Computed values

rhombohedral ScIn$_2$GaO$_6$ (R3), (0001) plane strained biaxially by -2% by DFT-r2SCAN (remark: doubtful) -> harmonic average of the effective mass of holes over crystal directions 1.344 m0
rhombohedral MgZnSn$_2$O$_6$ (R3), under 2 GPa by DFT-r2SCAN -> harmonic average of the effective mass of holes over crystal directions 2.045 m0
CaHBr, sheet by DFT-PBEsol -> harmonic average of the effective mass of holes over crystal directions 2.952 m0
monoclinic Sr$_4$AlSbO$_8$ (C2/m) by vdW-DF-cx -> harmonic average of the effective mass of holes over crystal directions 2.574 m0
rhombohedral CdBe$_3$SSe$_3$ (R3m) by GLLB-SC -> harmonic average of the effective mass of holes over crystal directions 0.500 m0
cubic Sr$_2$HfSnO$_6$ (Fm$\bar{3}$m), under 2 GPa by DFT-PBE (remark: doubtful) -> harmonic average of the effective mass of holes over crystal directions 1.236 m0
orthorhombic Zn$_3$HgS$_2$Se$_2$ (Pmm2) by DFT-PBE (remark: doubtful) -> harmonic average of the effective mass of holes over crystal directions 0.221 m0
beta-Zn2V2O7 (C2/m), on the lattice of Zn2As2O7 by DFT-PBE -> harmonic average of the effective mass of holes over crystal directions 2.207 m0
Sn3SO6 (P21/m) by DFT (LDA) (remark: doubtful) -> harmonic average of the effective mass of holes over crystal directions 1.497 m0
cubic La$_2$Si$_2$O$_7$ (Fd$\bar{3}$m) by r2SCAN+rVV10 -> harmonic average of the effective mass of holes over crystal directions 0.813 m0
monoclinic ZrGe$_3$Si$_2$N$_8$ (C2), (001) plane strained biaxially by +1.5% by DFT-PBEsol (remark: doubtful) -> harmonic average of the effective mass of holes over crystal directions 1.697 m0
SnWO5 (I4mm) by DFT (LDA) (remark: doubtful) -> harmonic average of the effective mass of holes over crystal directions 1.540 m0
monoclinic Nb$_2$O$_5$ (P2/m), uniaxial [010] strain of -3% by DFT-PBEsol -> harmonic average of the effective mass of holes over crystal directions 1.754 m0, elastic strain energy 13.66 meV atom⁻¹, uniaxial normal stress (compression negative) -8.572 GPa
tetragonal NaBiS$_2$ (I4$_1$/amd), (001) plane strained biaxially by +3% by rVV10 -> harmonic average of the effective mass of holes over crystal directions 0.209 m0
InAl6PAs6 (Imm2), on the lattice of GaAl6PAs6 by WC -> harmonic average of the effective mass of holes over crystal directions 0.261 m0
monoclinic Y$_3$Sc$_4$N$_7$ (C2/m), C2/m ordered phase, 48% dissimilar pairs by DFT-r2SCAN -> harmonic average of the effective mass of holes over crystal directions 0.367 m0
tetragonal Sr$_3$ScNbO$_7$ (I4mm) by PBE+rVV10L -> harmonic average of the effective mass of holes over crystal directions 1.570 m0
orthorhombic SrAl$_2$ZrO$_6$ (Imm2), (001) plane strained biaxially by +1.6% by RPBE -> harmonic average of the effective mass of holes over crystal directions 1.317 m0
orthorhombic Al$_3$BN$_4$ (Cmc2$_1$) by DFT (LDA) -> harmonic average of the effective mass of holes over crystal directions 0.671 m0
monoclinic Sc$_7$InN$_8$ (C2/m) by r2SCAN+D3(BJ)-ATM -> harmonic average of the effective mass of holes over crystal directions 0.436 m0
Ba3SO6, sheet by DFT-PBE (remark: doubtful) -> harmonic average of the effective mass of holes over crystal directions 1.906 m0
monoclinic SnSi$_3$S$_8$ (C2), [010], [001] shear strain component = +5.4% by revPBE+D3(BJ) (remark: doubtful: it relaxed to a cell whose proportions differ from the given one's by over 8%) -> harmonic average of the effective mass of holes over crystal directions 0.649 m0, elastic strain energy 7.626 meV atom⁻¹, shear component of the stress tensor 2.079 GPa
rhombohedral Sc$_3$InAlN$_5$ (R3m), (0001) plane strained biaxially by +1% by DFT-PBEsol -> harmonic average of the effective mass of holes over crystal directions 0.579 m0, elastic strain energy 3.120 meV atom⁻¹, average of the two in-plane principal stresses (tension taken as positive) 4.742 GPa
hexagonal InS (P6$_3$/mmc), same cell size and shape as InSe by PBE+D3(BJ) -> harmonic average of the effective mass of holes over crystal directions 0.265 m0, Voigt–Reuss–Hill shear modulus 10.47 GPa, isotropic Young's modulus in the Voigt–Reuss–Hill (VRH) scheme 24.15 GPa, elastic tensor component C$_{11}$ 56.29 GPa, elastic tensor component C$_{12}$ 12.16 GPa
Ga4Te2SeS (P3m1) by PBE+D3(BJ) (remark: doubtful: the gap is so narrow that the bands may be inverted) -> harmonic average of the effective mass of holes over crystal directions 0.258 m0
orthorhombic SnO (Cmce) by optB88-vdW -> harmonic average of the effective mass of holes over crystal directions 0.994 m0
orthorhombic Mg$_2$Cd$_4$SeTe$_5$ (Pmm2) by DFT-PBEsol -> harmonic average of the effective mass of holes over crystal directions 0.237 m0, Voigt–Reuss–Hill shear modulus 13.29 GPa, isotropic Young's modulus in the Voigt–Reuss–Hill (VRH) scheme 35.99 GPa, Hill-averaged Poisson ratio 0.355, polycrystalline longitudinal sound velocity 3.395 km s⁻¹
orthorhombic BaNiF$_4$ (Cmc2$_1$), under uniaxial strain of +1.5% in the [100] direction, other dimensions fixed by LAK (remark: doubtful) -> harmonic average of the effective mass of holes over crystal directions 8.556 m0
trigonal TiZr$_2$O$_6$ (P$\bar{3}$m1) by DFT-PBE -> harmonic average of the effective mass of holes over crystal directions 0.721 m0
alpha-GeTe, (0001) plane strained biaxially by -0.75% by DFT-PBE -> harmonic average of the effective mass of holes over crystal directions 0.124 m0 [lab value: GeTe (R3m): hole mass = 0.3 m_e (2e+20 carriers per cm³, density-of-states)]
orthorhombic GeHf$_2$O$_6$ (C222) by DFT-r2SCAN (remark: doubtful) -> harmonic average of the effective mass of holes over crystal directions 2.774 m0
In2AlGaSSe3 (P3m1), +0.8% uniaxial strain along [1-100] by DFT (LDA) -> harmonic average of the effective mass of holes over crystal directions 0.183 m0